* Fe5RhAl6 intermetallic (Cmmm, No. 65): r2SCAN cell volume per atom 13 Å³/atom
* GdZnInTe3 (gadolinium zinc indium telluride) (Cmcm, No. 63): r2SCAN+rVV10 mean Bader atomic volume of gadolinium 18.5 Å3, mean Bader atomic volume of zinc 16.1 Å3, mean Bader atomic volume of indium 29.3 Å3, mean Bader atomic volume of tellurium 41.1 Å3
* Ag6ReBr12 (silver rhenium bromide) (R-3, No. 148): r2SCAN+rVV10 ⟨q_Bader⟩(Ag) 0.58 e, ⟨q_Bader⟩(Re) 1.49 e, ⟨q_Bader⟩(Br) -0.41 e
* Ba6O5F (C2/m, No. 12): r2SCAN small-sphere absorption in water over the 400–700 nm range 0.88 μm²/μm³, small-sphere absorption in water over the 700–1350 nm range 31 μm²/μm³
* Cu5Zn (P-62m): r2SCAN imaginary part of the interband dielectric function at 0.5 eV 29, imaginary part of the interband dielectric function at 0.75 eV 8.7, imaginary part of the interband dielectric function at 1 eV 6.7, imaginary part of the interband dielectric function at 1.25 eV 10, imaginary part of the interband dielectric function at 1.5 eV 20, imaginary part of the interband dielectric function at 2 eV 9.4
* Sn3GeTe4 (R3m, No. 160): r2SCAN+rVV10 bulk modulus under hydrostatic loading 36.1 GPa
* Sc9MgHf2 (P4/mmm): r2SCAN E_f 0.1 eV atom⁻¹
* TaMoO5 (C2/c): r2SCAN+U C46 14.1 GPa
* ScZr2Ti (Pmmn): r2SCAN N(EF) 1.09 per eV per atom
* Mg4Pt2InGe (magnesium platinum indium germanide) (P-6m2, No. 187): r2SCAN ⟨q_Bader⟩(Mg) 1.55 e, ⟨q_Bader⟩(Pt) -2.91 e, ⟨q_Bader⟩(In) 0.00 e, ⟨q_Bader⟩(Ge) -0.38 e
* Sc2Ni6Si (scandium nickel silicide) (C2/m, No. 12): r2SCAN real part of the dielectric function at 633 nm -5.6, imaginary dielectric function ε2(633 nm) 21
* SrMnO(BO3) (Pnma, No. 62): r2SCAN+U cell volume per atom 12 Å³/atom